DFT results

[rev-vdW-DF2] the reaction AlHCl2* → AlHCl* + Cl* on Ru(0001) (remark: the saddle is mainly another motion than the bond's breaking): TS Al···Cl distance (bond cleavage) = 2.36 angstrom, abs(ν_imag) at the TS, rigid slab = 42 1/cm, total net Bader charge of the adsorbed species in the TS geometry = 0.22 e, ZPE correction to Ea,fwd = -0.01 eV
[rev-vdW-DF2] reaction Al(MeCp)Cl* → Al(MeCp)* + Cl* on Al/Sc-terminated Al3Sc(111): TS Al···Cl distance (bond cleavage) = 2.89 angstrom, abs(ν_imag) at the TS, rigid slab = 77 1/cm, total net Bader charge of the adsorbed species in the TS geometry = -0.58 e, ZPE correction to Ea,fwd = 0.02 eV
[rev-vdW-DF2] reaction Al(Me-amd)Cl* → Al(Me-amd)* + Cl* on Al-terminated θ-CuAl2(001), Me-amd: N,N'-dimethylacetamidinate: TS Al···Cl distance (bond cleavage) = 3.81 angstrom, abs(ν_imag) at the TS, rigid slab = 66 1/cm, total net Bader charge of the adsorbed species in the TS geometry = -2.18 e, ZPE correction to Ea,fwd = -0.04 eV
[rev-vdW-DF2] reaction AlCl3* → AlCl2* + Cl* on Al/Ni-terminated NiAl(110) precovered with 7.5 Cl per nm², 0.94 nm² cell (remark: the barrier may be too high, as the path starts above the reactants' lowest state; the saddle has no imaginary mode on a rigid slab): TS Al···Cl distance (bond cleavage) = 3.18 angstrom, total net Bader charge of the adsorbed species in the TS geometry = -0.20 e, ZPE correction to Ea,fwd = -0.01 eV